* reaction Pt(MeCp)(CH3)2* → Pt(CH3)2* + (MeCp)* on Si-terminated PtSi(011) (axes b < a < c): rev-vdW-DF2 magnitude of the imaginary vibrational wavenumber at the saddle point, slab kept rigid 155 cm-1